Q: What does PBE0-D3(BJ) give for the gas-phase reaction Hf(MeCp)2Me(OMe) → Hf(MeCp)Me(OMe) + MeCp?
A: The smallest Hf-C interatomic distance to the leaving ligand in the reactant is 2.500 Å, the maximum Hf–C bond distance to the dissociating ligand in the undissociated reactant is 2.554 Å, the total Mayer-Wiberg bond order to the leaving ligand is 1.14, the total Bader charge of the departing ligand in the reactant complex is -0.54 e and the De to unrelaxed fragments is 469 kJ mol⁻¹.